[HSE06 on r2SCAN geometries] amorphous In-Ga-O with In:Ga = 2:1, H atom (neighbours Ga at 1.55 Å (which has 4 O); nearest O at 2.56 and 2.61 Å) at an O vacancy holding one H (charge -1; as H on metal; the missing O was bonded to 1 In and 2 Ga; nearest metals Ga at 1.7 Å, Ga at 1.9 Å, In at 1.9 Å, In at 3.2 Å and In at 3.3 Å) (remark: such values missed their lab check, which had only other elements; a learned potential made the glass; it may ionize in a larger cell; metals trap two of the electrons, and in HSE06 such forms are almost never as stable as charge +1): quadrupole coupling C_Q of ²H = 0.076 MHz, field-gradient asymmetry η = 0.07
[HSE06 on r2SCAN geometries] amorphous In-Ga-Zn oxide (In:Ga:Zn = 1:3:6), H atom (of a hydroxyl; nearest O at 0.985 and 1.96 Å; its O has Ga at 1.88 Å (which has 4 O), Zn at 2.03 Å (4 O)) at interstitial H (charge -1; as a hydroxyl; nearest metals Zn at 2.2 Å, Zn at 2.4 Å, Ga at 2.4 Å, Zn at 2.7 Å and Zn at 2.8 Å) (remark: such values missed their lab check, which had only other elements; a learned potential made the glass; metals trap two of the electrons, and in HSE06 such forms are almost never as stable as charge +1; includes a lasting rearrangement of the glass): quadrupole coupling C_Q of ²H = 0.236 MHz, field-gradient asymmetry η = 0.02
[HSE06 on r2SCAN geometries] amorphous In-Zn-O with In:Zn = 1:1, H atom (neighbours In at 1.82 Å (which has 5 O), In at 2.08 Å (5 O), In at 2.25 Å (5 O); nearest O at 2.29 and 2.46 Å) at an O vacancy with one H 3.4 Å away (charge -1; as H on metal; the missing O was bonded to 3 In and 1 Zn; the metals nearest to the vacant site are Zn at 1.6 Å, In at 1.9 Å, In at 1.9 Å, In at 2.8 Å and In at 3.4 Å) (remark: such values missed their lab check, which had only other elements; a learned potential made the glass; it may ionize in a larger cell; metals trap two of the electrons, and in HSE06 such forms are almost never as stable as charge +1): quadrupole coupling C_Q of ²H = 0.047 MHz, field-gradient asymmetry η = 0.69
[LAK on r2SCAN geometries] low-density amorphous InGaZnO4 (5.24 g/cm³), H atom (of a hydroxyl; nearest O at 0.968 and 2.50 Å; its O has Zn at 2.03 Å (which has 4 O), Zn at 2.12 Å (5 O), In at 2.37 Å (5 O)) at interstitial H (charge -1; as a hydroxyl; nearest metals Zn at 2.5 Å, Zn at 2.6 Å, In at 2.8 Å, Ga at 2.9 Å and Zn at 3.1 Å) (remark: such values missed their lab check, which had only other elements; a learned potential made the glass; the structure isn't a minimum in HSE06; metals trap two of the electrons, and in HSE06 such forms are almost never as stable as charge +1): quadrupole coupling C_Q of ²H = 0.299 MHz, field-gradient asymmetry η = 0.05
[HSE06 on r2SCAN geometries] non-crystalline In–Ga–Zn oxide with [In]:[Ga]:[Zn] = 1:4:1, H atom (neighbours Ga at 1.63 Å (which has 3 O), Ga at 1.82 Å (4 O); nearest O at 2.50 and 2.65 Å) at an O vacancy holding two H (charge +2; as one H on metal and a hydroxyl; the missing O was bonded to 3 Ga and 1 Zn; nearest metals Ga at 1.8 Å, Ga at 2.0 Å, Ga at 2.4 Å, Zn at 2.7 Å and Ga at 3.5 Å) (remark: such values missed their lab check, which had only other elements; a learned potential made the glass): quadrupole coupling C_Q of ²H = 0.086 MHz, field-gradient asymmetry η = 0.20